rhombohedral W₃V₃Si₂ in R32 | Meep, on r²SCAN | polarization extinction ratio (PER) of the wire grid at 193 nm 23.1 dB | transmittance of the wire-grid polariser at a wavelength of 193 nm 30 %
orthorhombic Ti₄MgN₅ in Immm | r2SCAN meta-GGA | mean atomic volume 9.5 Å^3/atom
rhombohedral Sc₂GeTe in R3̄m | the Boltzmann equation for a metal (on r²SCAN's electron-phonon coupling, with PBEsol's spin-orbit correction) | electron mean free path λ at 300 K (r2SCAN, with any SOC correction) 24.3 nm | intrinsic (phonon-limited) resistivity ρ_e-ph at T = 300 K (r²SCAN plus SOC correction, if any) 25.45 μΩ cm | r2SCAN square-wire resistivity ρ (w = 8 nm, T = 300 K, any SOC correction included) 92.4 μΩ cm | electron mean free time in the Drude model at 300 K 42.3 fs | resistivity anisotropy ρ_max/ρ_min (r2SCAN, with any spin-orbit correction) 1.11 | ρ_ph(300 K) along the best-conducting direction (r2SCAN, SOC-corrected where applicable) 24.59 μΩ cm
rhombohedral MnTl₃O₆ in R3̄ | r2SCAN meta-GGA | mean atomic volume 13.6 Å^3/atom
rhombohedral HgMg₃Te₄ in R3m, temperature: 300, bands: hse06, carriers: electrons, doping: 19 | AMSET without the carriers' screening of phonons (r²SCAN's bands fitted to HSE06's, with spin-orbit coupling) | thermoelectric power from AMSET for 10¹⁹ electrons/cm³ at 300 K -94 uV/K | maximum n-type power factor at 300 K (AMSET) 2.3 μW/(cm K²) | n-type PF_max at 300 K (AMSET, best axis) 3.0 μW/(cm K²) | n-type power factor anisotropy at 300 K (AMSET, best-axis peak over worst-axis value at the same doping) 3.2 | zT_max (n-type, 300 K, assumed κ_lat) 0.06
pyrochlore Mn₂Tl₂O₇ | r²SCAN, with independent particles | extinction coefficient κ of the film at a wavelength of 365 nm 2.08 | film RI at 365 nm 3.34
tetragonal TiYP in I4/mmm | r2SCAN meta-GGA (remark: the magnetic order is undecided) | largest atom-resolved magnetic moment 0.47 μB | J_s 0.04 T | absolute spin polarisation at the Fermi level 0.00 % | energy of the lowest non-ferromagnetic order relative to the ferromagnetic state 2 meV per magnetic atom
hexagonal InPtLa in P6̄2m | r2SCAN meta-GGA | shear modulus 32 GPa | tensile modulus 85 GPa
Zr2Ir3Si5 in Ibam | r2SCAN meta-GGA | formation enthalpy -0.91 eV per atom
hexagonal LaPoF(101̄0) surface in P6₃/mmc | r2SCAN meta-GGA | ionization energy 4.37 eV
rhombohedral BiYO₃ in R3c, temperature: 300 | HSE06 hybrid DFT | lattice part of the thermal conductivity parallel to c at 300 K (Boltzmann transport theory, HSE06 hybrid DFT) 3.98 W m-1 K-1
orthorhombic Er₄NaGe₄ in Pnma | r2SCAN meta-GGA | formation enthalpy -0.85 eV per atom
monoclinic SrAl₄O₇ (strontium dialuminate) in C2/c, temperature: 300 | HSE06 hybrid DFT | lattice part of the thermal conductivity parallel to c at 300 K (Boltzmann transport theory, HSE06 hybrid DFT) 10.41 W m-1 K-1
β-MnS in F-43m | time-dependent r²SCAN | energy loss at the strongest EEL peak by time-dependent density functional theory 18.9 eV
trigonal Zn₂SrN₂ in P3̄m1 | HSE06 hybrid DFT | κ_L along the highest-κ_L direction (BTE, HSE06, 300 K) 9.24 W m-1 K-1
orthorhombic TmFeO₃ (thulium orthoferrite) in Pnma | r²SCAN+U+rVV10 | formation enthalpy -2.95 eV per atom